| Formula | Space group | Method | Result |
|---|---|---|---|
| Ag₂HgSnTe₂S₂ | C2 | HSE | calculated lowest direct bandgap 0.65 eV; calculated band gap with SOC 0.55 eV; calculated spin-orbit-corrected direct band-gap energy 0.56 eV |
| Mn(NH₃)₂Cl₂ | C2/m | r2SCAN+U+rVV10 | calculated lowest direct bandgap 4.11 eV |